First-principles data

With DFT-r2SCAN, we obtain for SrAu2InGa [P4/nmm] a R(450 nm) of 66 %, a R(550 nm) of 71 %, a R(633 nm) of 72 % and a R(650 nm) of 73 %. Calculations on CePa3Se8 [R-3m] with r2SCAN+rVV10 yield a mean atomic volume of 26.9 Å³/atom. Calculations on ScHfCoRh [F-43m] with DFT-r2SCAN yield a R(450 nm) of 43 %, a R(550 nm) of 45 %, a R(633 nm) of 50 % and a R(650 nm) of 49 %. With DFT-r2SCAN, we obtain for Chevrel-phase AgMo6S8 a density of states at the Fermi energy of 0.53 per eV per atom. Calculations on Hf2NbBi [P4/mmm] with DFT-r2SCAN yield a PDOS(EF) of hafnium 5d orbitals per eV per atom of Hf of 0.62, a PDOS(EF) of niobium 4d orbitals per eV per atom of Nb of 0.68, a PDOS(EF) of bismuth 6s orbitals per eV per atom of Bi of 0.037 and a PDOS(EF) of bismuth 6p orbitals per eV per atom of Bi of 0.13. With DFT-r2SCAN, we obtain for V6MnRu [Amm2] a mean Bader basin volume V_Bader of V of 11.4 Å3, a mean Bader basin volume V_Bader of Mn of 14.8 Å3 and a mean Bader basin volume V_Bader of Ru of 19.6 Å3. With r2SCAN+rVV10, we obtain for Cs3Ag3Ta2S8 [C2] a ΔE_hull of 0.0 meV/atom, an atomization energy per atom of 4.41 eV atom⁻¹, a mass per unit volume of 4.72 g/cm3 and a formation energy per atom including spin-orbit coupling of -1.086 eV atom⁻¹. Calculations on La2Re3B7 [Pcca] with DFT-r2SCAN yield a density of states at the Fermi energy of 0.24 per eV per atom. With DFT-r2SCAN, we obtain for Ti2VRu [P4/mmm] a titanium 3d occupation number per atom of 2.9, a Ti 3d-band center vs. EF (occupied states) of -2.05 eV, a vanadium 3d occupation number per atom of 3.9, a V 3d-band center vs. EF (occupied states) of -1.80 eV, a ruthenium 4d occupation number per atom of 7.4 and a Ru 4d-band center vs. EF (occupied states) of -2.74 eV. Calculations on BaLaTi2O6 [P4/mmm] with r2SCAN+U (remark: metallic, and in good metals electrons carry most of the heat) yield a B/G ratio of 1.91, a vl of 7.11 km s⁻¹, a transverse elastic wave velocity vt of 3.95 km s⁻¹, a Debye velocity of 4.40 km s⁻¹, a Debye temperature of 564 K and a minimum lattice contribution to the thermal conductivity of 1.5 W/(m·K). Calculations on NaCuPuTeSe2 [P21/m] with r2SCAN+rVV10 yield a magnetic moment per atom of 0.71 μ_B/atom. Calculations on Ba6PdPt2Au [R3] with DFT-r2SCAN yield a PDOS(EF) of barium 5d orbitals per eV per atom of Ba of 0.66, a PDOS(EF) of palladium 4d orbitals per eV per atom of Pd of 0.061, a PDOS(EF) of platinum 5d orbitals per eV per atom of Pt of 0.069 and a PDOS(EF) of gold 5d orbitals per eV per atom of Au of 0.024. Calculations on PbCN2 [Pnma] with r2SCAN+rVV10 shifted to the HSE06 gap yield a refractive index na at 589 nm of 2.97, an index of refraction for b-polarized light (589 nm) of 2.19 and a real part of the refractive index for E ∥ c at 589 nm of 2.34. Calculations on C7H11CuI2N2 [C2/m] with r2SCAN+rVV10 yield an energy separation between the two highest valence bands of 0.06 eV. With DFT-r2SCAN, we obtain for TiCoB [Pnma] a perceptual lightness L* of 80, an a* (CIELAB colour) of 1, a CIE b* of 2 and a C* value in CIELAB color space of 2. Calculations on ScMgPtAg [F-43m] with DFT-r2SCAN yield a ratio of absorption cross-section to particle volume for a small sphere suspended in water at wavelengths of 400 to 700 nm of 29 μm²/μm³ and a ratio of absorption cross-section to particle volume for a small sphere suspended in water at wavelengths of 700 to 1350 nm of 4.6 μm²/μm³. Calculations on BaPdPtGa [R3m] with DFT-r2SCAN yield a mean Bader effective charge QB of Ba of 1.29 e, a mean Bader effective charge QB of Pd of -0.60 e, a mean Bader effective charge QB of Pt of -1.09 e and a mean Bader effective charge QB of Ga of 0.41 e. With DFT-r2SCAN, we obtain for Ba2PtRhN2 [Pmmm] a Pt–N nearest-neighbor distance of 1.91 Å, a Rh–N nearest-neighbor distance of 1.91 Å and a Ba–N nearest-neighbor distance of 2.83 Å. Calculations on CaMg5In2 [Immm] with DFT-r2SCAN yield a mean Bader basin volume V_Bader of Ca of 16.7 Å3, a mean Bader basin volume V_Bader of Mg of 13.5 Å3 and a mean Bader basin volume V_Bader of In of 52.3 Å3. Calculations on Sc3NiGe3 [C2/m] with DFT-r2SCAN yield a shear modulus G of 66.0 GPa, an elastic modulus (E) of 165 GPa, a lateral contraction ratio ν of 0.25, a mass per unit volume of 5.56 g/cm3, a bulk modulus of 108 GPa and a universal anisotropy of 0.07. Calculations on SrPd2InGa [P4/nmm] with DFT-r2SCAN yield an Im ε_inter at ħω = 3 eV of 5.6 and an Im ε_inter at ħω = 5 eV of 5.2. With DFT-r2SCAN, we obtain for Y5Sc3 [P4mm] a Drude plasma energy ħΩ_p of 2.26 eV, a vF,rms of 2.61 ×10⁵ m/s, a λ × ρ0 of 26.8 ×10⁻¹⁶ Ω m², a lowest Drude plasma frequency of 0.76 eV, a ħω_p (max) of 2.72 eV and a best-axis ρλ of 18.7 ×10⁻¹⁶ Ω m². Calculations on SrLaAuSi3 [Fmmm] with DFT-r2SCAN yield a Drude plasma energy ħΩ_p of 2.90 eV, a vF,rms of 4.15 ×10⁵ m/s, a λ × ρ0 of 25.6 ×10⁻¹⁶ Ω m², a lowest Drude plasma frequency of 2.58 eV, a ħω_p (max) of 3.42 eV and a best-axis ρλ of 19.2 ×10⁻¹⁶ Ω m². Calculations on LiCdMnCl6 [P42nm] with r2SCAN+U yield a Mn–Cl nearest-neighbor distance of 2.32 Å, a Li–Cl nearest-neighbor distance of 2.44 Å and a Cd–Cl nearest-neighbor distance of 2.52 Å.